formula & symmetry & case & theory & remark & ΔH$_{f}$ [eV per atom] & experiment \\
\hline
TiZrSrBaO$_{6}$ & Pmm2, orthorhombic & - & PBEsol & - & -3.31 & - \\
SO6I2 & C2/c & sheet, 1 layer & PBE+D3(BJ) & doubtful & -0.80 & - \\
intermetallic Hf$_{2}$Au & I4/mmm, tetragonal & - & PBEsol & - & -0.46 & - \\
Zr3O & P6322 & - & MACE-MPA-0 (machine-learned potential) & - & -1.43 & - \\
CdCl2-type MnCl$_{2}$ & - & - & r2SCAN & not the ground state; doubtful: it includes the strain energy of another functional's geometry & -1.61 & formation enthalpy -481.3 kJ/mol (scacchite, 298.15 K) \\
tin zinc oxide (Sn$_{3}$ZnO$_{4}$) & Pmm2, orthorhombic & - & MACE-MPA-0+D3(BJ) (machine-learned potential) & - & -1.38 & - \\
Nb3SeS5 & Cm & - & PBE+D3(BJ) & - & -1.12 & - \\
TiZrHf$_{2}$N$_{4}$Br$_{4}$ & Fmm2, orthorhombic & - & PBE+D3(BJ) & - & -1.73 & - \\